DFT results

SrPbF6 (space group R-3) was studied in r2SCAN meta-GGA, where its electron effective mass equals 0.72 electron masses. Within PET-OMAD-S (machine-learned potential), SnSTe (space group F4̄3m) is found to have a bulk modulus of 38 GPa.